Computed values

rhombohedral BiFeO3 (space group R3c, #161), Bi 4f7/2 by r2SCAN+U -> binding energy from the valence band top 157.11 eV
LiNbO3-type ZnTiO3 (space group R3c), Zn 2p core level, reference: zinc, in space group 194 by DFT (r2SCAN) -> binding energy from the valence band top 1019.41 eV, binding energy shift -2.39 eV, initial state part of the shift -4.30 eV, screening part of the shift 1.91 eV
FeSbSe (space group P2_1/c, #14), Fe 2p, reference: LaFePO, in space group 129 by DFT (r2SCAN) -> binding energy from the valence band top 706.69 eV, binding energy shift -0.11 eV, initial state part of the shift -0.33 eV, screening part of the shift 0.22 eV
half-Heusler ThNiSn, Ni 2p3/2 by hybrid DFT (HSE06) -> binding energy from the valence band top 850.15 eV
karrooite (MgTi2O5) (space group Cmcm, #63), Ti 2p, reference: titanium, in space group 194 by DFT (r2SCAN) -> binding energy from the valence band top 455.15 eV, binding energy shift 1.35 eV, initial state part of the shift -0.61 eV, screening part of the shift 1.97 eV
TlAgTeO3 (space group Iba2, #45), Te 3d5/2 by hybrid DFT (HSE06) -> binding energy from the valence band top 570.89 eV
In7GaO12 (space group C2/c, #15), Ga 2p, reference: gallium, in space group 64 by DFT (r2SCAN) -> binding energy from the valence band top 1115.27 eV, binding energy shift -1.13 eV, initial state part of the shift -3.17 eV, screening part of the shift 2.04 eV
benitoite-type BaSi4O9, Si 2p3/2 by hybrid DFT (HSE06) -> binding energy from the valence band top 99.36 eV
Sr5Nb4O15 (space group P-3c1, #165), Nb 3d, reference: niobium, in space group 229 by DFT (r2SCAN) -> binding energy from the valence band top 204.41 eV, binding energy shift 2.11 eV, initial state part of the shift 0.24 eV, screening part of the shift 1.87 eV
rhombohedral As2Te3, As 3d5/2 by hybrid DFT (HSE06) -> binding energy from the valence band top 41.31 eV
monoclinic HfO2 (space group P21/c), O 1s core level by hybrid DFT (HSE06) -> binding energy from the valence band top 526.70 eV
GeTe (space group Pnma, #62), Ge 3d5/2 by hybrid DFT (HSE06) -> binding energy from the valence band top 29.33 eV
CsCrCl3 (space group C2/c, #15), Cs 3d, reference: caesium, in space group 229 by DFT (r2SCAN) -> binding energy from the valence band top 725.29 eV, binding energy shift -1.31 eV, initial state part of the shift -2.75 eV, screening part of the shift 1.44 eV
Sr2SnMoO6 (space group P21/c), Mo 3d core level, reference: molybdenum, in space group 229 by DFT (r2SCAN) -> binding energy from the valence band top 228.85 eV, binding energy shift 0.95 eV, initial state part of the shift 1.33 eV, screening part of the shift -0.38 eV
Sr2Cu3O5 (space group Cmmm, #65), O 1s, reference: IrO2, in space group 136 by DFT (r2SCAN) -> binding energy from the valence band top 528.67 eV, binding energy shift -1.33 eV, initial state part of the shift -2.12 eV, screening part of the shift 0.80 eV
BGO (Bi4Ge3O12), Ge 3d5/2 by hybrid DFT (HSE06) -> binding energy from the valence band top 28.56 eV